Computed values

compound; symmetry; system; method; strain energy per atom [meV per atom]; average of the two in-plane principal stresses (tension taken as positive) [GPa]
cubic Rb2MgCdF6; Fm-3m; +1.5% (001) biaxial strain; r2SCAN+SOC; 2.923; 2.006